First-principles data

SrCaSCl2 (space group P2/m) by rev-vdW-DF2 → conduction-band effective mass 0.71 m_0
scheelite ZrGeO4, -1% biaxial strain in the (001) plane by TM → conduction-band effective mass 1.04 m_0